Q: What does SOGGA give for Ta replacing Ru in Ru-Al compound RuAl₂ (space group #139) (substitution level 1/9)?
A: The net spin moment of the cell is 1.091 μB and the largest spin moment on one atom is 0.323 μB.